DFT results

RPBE run on WIrB4 (P-6m2), (10-10) surface finished: DFT-RPBE adsorption energy E_ads of H = -1.04 eV, DFT-RPBE adsorption energy E_ads of O = -1.01 eV, difference in energy of adsorption (H minus O) at the GGA-RPBE level = -0.03 eV
r2SCAN+rVV10 run on (01-18)-oriented rhombohedral Ca3SnSe4 surface (R-3m, no. 166) finished: IE (semilocal DFT) = 4.14 eV, semi-local DFT electron affinity (EA) = 2.33 eV
r2SCAN+rVV10 run on (010)-oriented orthorhombic Ag2CdSiS4 surface (Pmn2_1, no. 31) finished: IP = 5.7 eV
r²SCAN run on trigonal Ca9Pb3O2 (P-3m1, no. 164) finished: atomic volume = 25 Å³ per atom